DFT results

crystal, system, functional, length of the In–C bond that is cleaved in the reaction [Å], Mayer bond index of the In-C bond that the reaction cleaves, length of the Zn–C bond that is cleaved in the reaction [Å], Mayer bond index of the Zn-C bond that the reaction cleaves, In–C separation for the bond created by the reaction [Å], Mayer bond order (MBO) of the In–C bond created during the reaction
product complex for the gas-phase ligand-exchange reaction In(C2H5)2(CH3) + Zn(C2H5)2 → In(C2H5)3 + Zn(C2H5)(CH3), singlet spin state, ωB97X-D3(BJ), 2.75, 0.12, 3.08, 0.05, 2.18, 0.96